α-Al2O3 (R-3c), Ge on Al's site next to a vacancy of Al, charge 0, spin 1, about C1 symmetry, nucleus: Al with 6 O at 1.79 to 2.04 Å, 1.94 Å from the atom with the most spin, mean of 2 alike
functional: PBEsol on HSE06 geometries
remark: the ground state is unsure; the isotropic part lacks core polarization
²⁷Al isotropic hyperfine coupling constant: -7.08 MHz
²⁷Al anisotropic hyperfine constant b (A∥ = a + 2b): 0.49 MHz

otherwise uncovered Si(001)-2×1 surface, one Sn atom buried just below the reacting site, reaction H* + H* → H2(g) (recombinative desorption) at the two atoms of one dimer (Si-H and Si-H), 2.36 nm² surface cell
functional: r²SCAN+rVV10
remark: this method missed its lab check on barriers
activation barrier: 2.49 eV
barrier for the back reaction of the adsorbed products: 0.47 eV

amorphous 1:3:2 indium-gallium-zinc oxide, In atom (bonded to 5 O; to 6 O without the defect; 2.50 Å from the defect) at an O vacancy (charge +2; the missing O was bonded to 2 In and 1 Zn; nearest metals In at 2.2 Å, In at 2.5 Å, Zn at 2.7 Å, Ga at 3.4 Å and Ga at 3.5 Å)
functional: r²SCAN
remark: such values missed their lab check, which had only other elements; a learned potential made the glass; includes a lasting rearrangement of the glass
¹¹⁵In NQCC (C_Q): -150 MHz
EFG tensor asymmetry: 0.37

the reaction MoF6(g) + 7/2 SiH3N(CH3)2(g) → MoSi2(s) + 3/2 SiF4(g) + 7/2 CH3NCH2(g) + 7 H2(g)
functional: RPBE//rev-vdW-DF2
remark: this method missed its lab check, putting depositions too far uphill
ZPE-uncorrected reaction energy (electronic energies only): -3.05 eV
thermodynamic driving force as ΔG of reaction at 200 °C, each gas at 1 bar: -8.08 eV
thermodynamic driving force as ΔG of reaction at 300 °C, each gas at 1 bar: -8.95 eV
thermodynamic driving force as ΔG of reaction at 400 °C, each gas at 1 bar: -9.85 eV

isolated N adatom on an unsupported 1T-SnS2 monolayer
functional: dielectric-dependent range-separated hybrid r²SCAN
remark: the defect holds the carrier little better than the perfect sheet does; the same atoms are lower as another defect; such values missed their lab check
transition level ε(2+/1+) measured from the VBM: 0.69 eV
transition level ε(2+/1+) measured down from the CBM: 2.90 eV
position of the +2/+1 defect transition level relative to E_vac: -7.34 eV

cubic germanium (Fd-3m), nitrogen interstitial at the 30° Shockley partial, Burgers vector 1/6⟨112⟩, line along ⟨110⟩, glide plane (111), core structure: glide set, with its core atoms paired along the line, one defect per 16.1 Å of line
functional: r²SCAN
remark: this method missed its lab check in Si
E_b to the dislocation (E_b > 0 attractive), E_F − E_VBM = 0.09 eV: 1.56 eV
E_b to the dislocation (E_b > 0 attractive), E_F − E_VBM = 0.23 eV: 1.59 eV

a-InGaZnO4 (6.9 OH/nm²), MoO2Cl2 adsorbed on a full inhibitor layer of aniline (bound by aniline + OH* → C6H6N* + H2O; 4.3 per nm²), less one molecule per cell,, 1.16 nm² supercell
functional: r²SCAN+rVV10
remark: not checked against measurements; one patch of a glass that a learned potential made; the slab has a lower form
energy of molecular adsorption, with negative values meaning bound: -1.11 eV

O vacancy with extra SH, near the a-Al2O3/a-InGaZnO4 interface, a-Al2O3 side of interface 1, d = 0.6 Å
functional: HSE06
remark: one site in one model; the passivant doesn't stay bonded at the defect
total spin moment in charge state +3: 0.00 μ_B